First-principles data

1. orthorhombic zinc germanium nitride (Pna21), biaxial ε_∥ = +4.5%, (001) plane: PBE+D3+U energy relative to the unstrained cell 47.53 meV/atom, mean in-plane stress, positive in tension 14.33 GPa
2. monoclinic ZrGeSi2O8 (C2), (100) biaxial strain, ε_∥ = -4.5%, ε_⊥ = 0: SevenNet-0 (machine-learned potential) energy relative to the unstrained cell 6.148 meV/atom, mean in-plane stress, positive in tension -1.287 GPa
3. tetragonal Mn2Co3Ni3 (P-4m2), uniaxial strain ε = +1% along [001]: MEAM (force field) energy relative to the unstrained cell 0.500 meV/atom, uniaxial stress, positive in tension 1.429 GPa
4. HfVTi2O8 (Cmm2), -0.5% biaxial strain in the (100) plane: PET-OMat-S (machine-learned potential) energy relative to the unstrained cell 0.896 meV/atom, mean in-plane stress, positive in tension -2.649 GPa
5. rhombohedral ordered In0.6Ga0.4As (R3m), biaxial ε_∥ = +0.8%, (11-20) plane: GGA-PBEsol energy relative to the unstrained cell 1.117 meV/atom, mean in-plane stress, positive in tension 0.907 GPa
6. monoclinic ordered Ge0.4Si0.6 (C2/m), (001) biaxial strain, ε_∥ = +2.4%, ε_⊥ = 0: GGA-PBEsol (remark: doubtful) energy relative to the unstrained cell 14.49 meV/atom
7. LiOH (R3m), -3% uniaxial strain along [0001]: SevenNet-l3i5 (machine-learned potential) energy relative to the unstrained cell 1.937 meV/atom, uniaxial stress, positive in tension -2.521 GPa
8. hexagonal ordered Si0.5Ge0.25Sn0.25 (P-6m2), biaxial ε_∥ = -1.2%, (0001) plane: PET-MAD-S 1.6 (machine-learned potential) energy relative to the unstrained cell 3.227 meV/atom, mean in-plane stress, positive in tension -1.802 GPa
9. monoclinic Ga4AlAsPSb3 (Cm), uniaxial strain ε = +3% along [001]: PBE+D4 (remark: doubtful: it includes the strain energy of another functional's geometry) energy relative to the unstrained cell 13.44 meV/atom
10. marcasite ruthenium diphosphide, uniaxial strain ε = +1% along [100]: MACE-MPA-0+D3(BJ) (machine-learned potential) energy relative to the unstrained cell 1.123 meV/atom, uniaxial stress, positive in tension 2.517 GPa
11. monoclinic Fe3Ni2 (C2/m), uniaxial strain ε = -2.25% along [001]: MEAM (force field) energy relative to the unstrained cell 5.443 meV/atom, uniaxial stress, positive in tension -6.840 GPa
12. tetragonal Ti2Fe4SnC (P4/mmm), biaxial ε_∥ = -3.6%, (100) plane: PET-OMat-S (machine-learned potential) energy relative to the unstrained cell 34.01 meV/atom, mean in-plane stress, positive in tension -14.09 GPa
13. B2 CoAl (Pm-3m), +2% uniaxial strain along [111], other dimensions held: EAM (force field) energy relative to the unstrained cell 4.265 meV/atom, uniaxial stress, positive in tension 6.075 GPa
14. tetragonal ordered Hf0.5Zr0.5O2 (P-4m2), (001) biaxial strain, ε_∥ = -3%, ε_⊥ = 0: RPBE energy relative to the unstrained cell 38.54 meV/atom, mean in-plane stress, positive in tension -18.30 GPa
15. trigonal ScAl3O6 (P-3m1), (0001) biaxial strain, ε_∥ = -3%, ε_⊥ = 0: GGA-PBEsol energy relative to the unstrained cell 32.40 meV/atom, mean in-plane stress, positive in tension -18.55 GPa
16. trigonal ordered CdS0.5Se0.5 (P3m1), biaxial ε_∥ = +2.25%, (0001) plane: SevenNet-l3i5 (machine-learned potential) energy relative to the unstrained cell 6.919 meV/atom, mean in-plane stress, positive in tension 1.730 GPa